SnCdSeTe [Pmmm], at 2 GPa; HSE06; calculated bandgap: 0.00 eV
CuSnBi [I4mm]; rVV10 (remark: without LO-TO splitting); ω$_{max}$(Γ): 111 1/cm
cubic calcium metasilicate perovskite; HSE06; calculated minimum direct energy gap: 6.913 eV; hole eff. mass (directional harmonic avg.): 0.858 m_e
C$_6$H$_3$F$_5$O$_3$Se [P$\bar{1}$]; LDA; calculated bandgap: 3.27 eV
MgSn$_2$Zn$_3$O$_6$ [P4mm]; PBEsol+D3(BJ) (remark: doubtful: the gap is so narrow that the bands may be inverted); electron band mass: 0.29 m_e
BaAgAlH6 [F-43m]; LDA; near-Fermi-level density of states (DOS, window half-width ≈ 0.2 eV): 0.062 states/eV per atom
V2IrNi2Si4 [P3m1]; PET-OMat-S (machine-learned potential); wavenumber of the lowest-lying optical phonon at the Brillouin zone centre (negative if imaginary): 78.12 1/cm
Sr$_2$AgO$_2$Cl [R$\bar{3}$m]; SevenNet-l3i5+D3(BJ) (machine-learned potential); bulk modulus B$_0$: 56 GPa
Mn$_2$Mo [P6$_3$/mmc]; SevenNet-0 (machine-learned potential); mean atomic volume: 12.4 Å3/atom
PbGe$_3$SSe$_3$ [Cm], -1.5% [010] uniaxial strain; HSE06; lattice constant a: 14.57 Å; unit cell dimension b: 3.919 Å; unit-cell parameter c: 6.960 Å; calculated density: 5.889 g/cm3; ⟨d$_{NN}$⟩: 2.627 Å; minimum first-shell distance around Se: 2.567 Å
Ti$_2$Co$_3$Si [P6$_3$/mmc]; r2SCAN; calculated bandgap: 0.00 eV
NaLiSnF$_6$ [P312]; r2SCAN; calculated bandgap: 6.17 eV